Computed values

We ran rev-vdW-DF2 on the reaction hfac* → CF2C(O)CHC(CF3)O* + F* on Al/Cu-terminated θ-CuAl2(101) (hfac: hexafluoroacetylacetonate) (remark: the surface itself rearranges) and found that its C-F distance in the transition state (breaking bond) is 1.96 Å, its magnitude of the transition state's imaginary frequency (rigid slab) is 178 cm-1, its net Bader charge on the adsorbate in the transition state is -2.85 e and its zero-point correction to the forward barrier is -0.05 eV.